Computed values

## monoclinic TlGa3O6 [Cm, No. 8], (010)-oriented surface
r²SCAN results
surface energy: 1.15 J/m²

## triclinic CuGaGeSiAs2P2 [P1, No. 1], (10-2)-oriented surface
r²SCAN results
surface energy: 0.94 J/m²